First-principles data

We ran DFT-HSE06 on As2 Cs1 O8 Pu1 [P-3] and found that its calculated Eg is 2.57 eV.
When Cu1 P2 Sr2 [C2/m] is calculated with DFT-HSE06, the calculated Eg is 0.38 eV.
When Mn3 S8 Ta2 [Pbam] is calculated with DFT-HSE06, the calculated Eg is 0.00 eV.
When Cs2 Se4 Ti1 Zn1 [Fddd] is calculated with DFT-HSE06, the calculated Eg is 2.93 eV.
When CaICl [C2/m] is calculated with DFT-HSE06, the calculated Eg is 5.27 eV.
When Cu1 F4 Zn1 [C2/c] is calculated with DFT-HSE06, the calculated Eg is 5.29 eV.
We ran r2SCAN+rVV10 on As3 Au1 Sn4 [R3m] and found that its calculated Eg is 0.00 eV.
When C15H21N2P [P-1] is calculated with DFT-HSE06, the calculated Eg is 4.36 eV.
When zinc silicate-III [Pnma] is calculated with DFT-HSE06, the calculated Eg is 4.71 eV. In experiments on Zn2SiO4 (willemite, R-3), the band gap is 5.4 eV.
We ran DFT-HSE06 on FeVO4 (iron(III) vanadate) [I-4] and found that its calculated Eg is 3.91 eV. In experiments on FeVO4 (P-1), the optical gap is 2.1 eV.
We ran DFT-HSE06 on O8 Sb2 Sc1 Tl1 [Cmmm] and found that its calculated Eg is 2.74 eV.
We ran DFT-HSE06 on Ac3 Am1 Cu2 O8 [P4mm] and found that its calculated Eg is 0.00 eV.